{"formula": "Si2N2O", "case": "silicon recoil atom, sinoite structure with axes ordered c < b < a, struck atom with 3 N and 1 O neighbours, 200-atom supercell at 0 K, kicked along [-1 0.3 -0.33], 23° from pointing at a bonded neighbour, on a path that misses the O atom 1.5 Å ahead by 0.6 Å, one trajectory after a 32.6 eV recoil", "xc": "r2SCAN molecular dynamics", "final N_vac(N)": 0.00, "final N_vac(O)": 1, "final N_vac(Si)": 0.00, "final count of defect atoms (interstitials + shifted atoms + antisites)": 1, "number of same-species replacements": 0.00, "final distance of the primary recoil atom from its original lattice site [Å]": 0.3}